Computed values

Q: What does PBEsol+SOC give for TaNbP<sub>2</sub> (P-6m2, #187) (+2.25% biaxial strain in the (0001) plane, other dimensions held) (remark: doubtful)?
A: The electronic DOS in a window of about ±0.2 eV centered on the Fermi energy is 0.202 states/eV per atom.